{"formula": "MgPd2PtO6", "sg": "Cmmm", "case": "N on O's site, site 8p at 0.21 0.37 0, in equilibrium with the phases into which the crystal would decompose", "xc": "r²SCAN with HSE06 band edges", "formation energy with Fermi level at valence band top (charge +1) [eV]": 3.52, "formation energy with Fermi level at valence band top (charge 0) [eV]": 3.14, "formation energy with Fermi level at valence band top (charge -1) [eV]": 3.37}
{"formula": "beta-Cs2SO4", "case": "interstitial lithium atom", "xc": "r²SCAN with HSE06 band edges", "remark": "further charges may be stable", "emission width at 300 K (hole capture at charge 0) [eV]": 1.17}
{"formula": "InAsSe3", "sg": "No. 12", "case": "tin-on-indium substitution, in the growth that favours it most", "xc": "r²SCAN+rVV10 with HSE06 band edges", "formation energy with Fermi level at valence band top (charge +1) [eV]": -0.27, "formation energy with Fermi level at valence band top (charge -1) [eV]": 1.27}
{"formula": "cristobalite-type BAsO4", "case": "beryllium-on-boron substitution", "xc": "DD-RSH-CAM", "transition level above valence band (0/-1) [eV]": 2.96, "transition level below conduction band (0/-1) [eV]": 6.58}
{"formula": "low-temperature GeS2", "sg": "No. 43", "case": "antimony-on-germanium substitution, site 16b at 0.12 0.11 0.27, in the growth that favours it most", "xc": "r²SCAN+rVV10 with HSE06 band edges", "formation energy with Fermi level at valence band top (charge +1) [eV]": -0.39, "formation energy with Fermi level at valence band top (charge 0) [eV]": 1.31, "formation energy with Fermi level at valence band top (charge -1) [eV]": 3.38}
{"formula": "TiRu7O16", "sg": "No. 71", "case": "(001) surface, TiRuO4-terminated, with Ru2O4 beneath", "xc": "r2SCAN", "work function [eV]": 4.6}
{"formula": "Pr(SO4)Cl", "sg": "No. 14", "case": "(010) surface, Pr-terminated, with O beneath, from the bulk band edges", "xc": "r2SCAN", "remark": "4f levels left out", "electron affinity [eV]": 1.4}
{"formula": "stannite Cu2CdSnSe4", "case": "nitrogen-on-selenium substitution", "xc": "r²SCAN with HSE06 band edges", "transition level above valence band (0/-1) [eV]": 0.04, "transition level below conduction band (0/-1) [eV]": 0.57}
{"formula": "Ca3Ga2N4", "sg": "No. 15", "case": "gallium-on-nitrogen antisite, site 8f at 0.12 0.33 0.02", "xc": "r²SCAN with HSE06 band edges", "remark": "further charges may be stable", "zero phonon line (hole capture at charge -1) [eV]": 1.77, "relaxation energy (hole capture at charge -1) [eV]": 0.60, "mean phonon energy (hole capture at charge -1) [meV]": 47, "lower bound on the Huang Rhys factor (hole capture at charge -1)": 12.7, "classical barrier to nonradiative capture (hole capture at charge -1) [eV]": 0.58, "emission peak if radiative (hole capture at charge -1) [eV]": 1.17}
{"formula": "anatase TiO2", "case": "magnesium-nitrogen pair (Mg(Ti)–N(O))", "xc": "r2SCAN", "remark": "Mg_Ti–N_O(+5) has rearranged away from the named sites; Mg_Ti–N_O(+5) may not be converged", "transition level above valence band (+5/+2) [eV]": 1.41}
{"formula": "SrAl2S4", "sg": "No. 70", "case": "native sulfur interstitial", "xc": "r²SCAN with HSE06 band edges", "transition level above valence band (+2/+1) [eV]": 0.56, "transition level below conduction band (+2/+1) [eV]": 4.25, "transition level above valence band (+1/0) [eV]": 0.73, "transition level below conduction band (+1/0) [eV]": 4.08, "transition level above valence band (0/-2) [eV]": 2.60, "transition level below conduction band (0/-2) [eV]": 2.22}
{"formula": "Gd2US5", "sg": "Pnma", "case": "(100) surface, ending in half a plane of S over U, from the bulk band edges", "xc": "r2SCAN", "ionization potential [eV]": 4.0}
{"formula": "TiSiO4", "sg": "No. 216", "case": "native silicon interstitial", "xc": "r²SCAN with HSE06 band edges", "remark": "further charges may be stable", "transition level above valence band (+2/+1) [eV]": 2.37, "transition level below conduction band (+2/+1) [eV]": 3.49, "transition level above valence band (+1/0) [eV]": 4.40, "transition level below conduction band (+1/0) [eV]": 1.45}
{"formula": "TmCoGa5", "sg": "No. 123", "case": "neutral vacancy on the cobalt sublattice, Co-rich", "xc": "r2SCAN", "defect formation energy [eV]": 1.6}
{"formula": "TiSe5", "sg": "No. 63", "case": "neutral vacancy on the selenium sublattice, site 8f at 0 0.43 0.65, Se-rich", "xc": "r²SCAN+rVV10", "defect formation energy [eV]": 0.8}
{"formula": "KLi4NbO5", "sg": "No. 2", "case": "vacancy on the potassium sublattice", "xc": "r²SCAN with HSE06 band edges", "remark": "further charges may be stable", "zero phonon line (electron capture at charge 0) [eV]": 4.40, "relaxation energy (electron capture at charge 0) [eV]": 1.51, "mean phonon energy (electron capture at charge 0) [meV]": 59, "lower bound on the Huang Rhys factor (electron capture at charge 0)": 25.7, "classical barrier to nonradiative capture (electron capture at charge 0) [eV]": 1.38, "emission peak if radiative (electron capture at charge 0) [eV]": 2.89}